{"formula": "Cl at the Σ11 symmetric tilt grain boundary of bcc Mo with boundary plane (332) and tilt axis [1-10]", "case": "one solute atom per 0.93 nm²", "xc": "DFT (r2SCAN)", "remark": "this method missed its lab check", "solute binding energy at the most stable site relative to a substitutional site in bulk Mo, negative if bound [eV]": -1.83}